Calculated properties

* monoclinic SnRbCsBr3I3 (space group #5): DFT (PBEsol) cell length a 10.79 Å, b-axis lattice constant 11.64 Å, length of lattice vector c 7.698 Å, volumetric mass density 4.571 g/cc, average distance from each atom to its closest neighbor 2.931 Å, lattice angle β of the conventional cell 134.0 deg
* hexagonal Y4As2Se3 (space group #187): DFT (PBEsol) cell length a 8.463 Å, length of lattice vector c 3.862 Å, volumetric mass density 5.147 g/cc, average distance from each atom to its closest neighbor 2.800 Å
* hexagonal RhRu9 (space group #187), (0001)-plane biaxial strain: +1.2%: r2SCAN meta-GGA cell length a 2.739 Å, length of lattice vector c 21.24 Å, volumetric mass density 12.18 g/cc, average distance from each atom to its closest neighbor 2.637 Å, minimum first-shell distance around Ru 2.618 Å, maximum first-shell bond length around ruthenium 2.739 Å
* trigonal Ge2Sc2Te5 (space group #164), (0001)-plane biaxial strain: +2.4%: rVV10 cell length a 4.336 Å, length of lattice vector c 16.93 Å, volumetric mass density 5.260 g/cc, average distance from each atom to its closest neighbor 2.981 Å, minimum first-shell distance around Ge 3.041 Å, maximum first-shell bond length around germanium 3.076 Å